When BaIr2As2 (space group I4/mmm) is calculated with DFT-PBEsol, the bulk modulus B0 is 96 GPa.
We ran DFT-PBEsol on TaRu2Ag (space group I-4m2) and found that its bulk modulus B0 is 254 GPa.
We ran PET-OMAD-S (machine-learned potential) on trigonal sodium thallium copper telluride (NaTlCu2Te2) (space group P-3m1) and found that its bulk modulus B0 is 37 GPa.
We ran DFT-PBEsol on hexagonal titanium platinum silicide (TiPtSi) (space group P6_3mc) and found that its bulk modulus B0 is 177 GPa.
We ran DFT-PBEsol on monoclinic SnGe5N8 (space group Pm) and found that its bulk modulus B0 is 144 GPa.
When tetragonal copper tin telluride (Cu3SnTe4) (space group I-42m) is calculated with DFT-PBEsol, the bulk modulus B0 is 58 GPa.
When MgBiO3 (space group R-3) is calculated with HISS, the bulk modulus B0 is 151 GPa.
We ran DFT-PBEsol on monoclinic Sn2Se3S (space group C2) and found that its bulk modulus B0 is 13 GPa.
When monoclinic magnesium cadmium selenide (MgCd3Se4) (space group Cm) is calculated with DFT-PBEsol, the bulk modulus B0 is 51 GPa.
When Cs2AgCl (space group R3m) is calculated with DFT-PBEsol, the bulk modulus B0 is 10 GPa.
We ran DFT-HSE06 on cubic Sc-Ni-Sn compound ScNiSn (space group F-43m) and found that its bulk modulus B0 is 103 GPa.
We ran DFT-r2SCAN on monoclinic calcium tin platinum oxide (Ca2SnPtO6) (space group C2/m) and found that its bulk modulus B0 is 158 GPa.
We ran PET-OMat-S (machine-learned potential) on tetragonal Mg-La-Mn-Al compound MgLaMn2Al (space group I-4m2) (remark: doubtful: it relaxed to a cell whose proportions differ from the given one's by over 8%) and found that its bulk modulus B0 is 54 GPa.
We ran PET-OMat-S (machine-learned potential) on trigonal Sc-Pt compound Sc3Pt2 (space group P-3m1) and found that its bulk modulus B0 is 106 GPa.
We ran DFT-PBEsol on orthorhombic La-Ag-In compound LaAg4In (space group Cmmm) and found that its bulk modulus B0 is 89 GPa.
We ran DFT-r2SCAN on GeSi7 (space group Amm2) and found that its bulk modulus B0 is 94 GPa.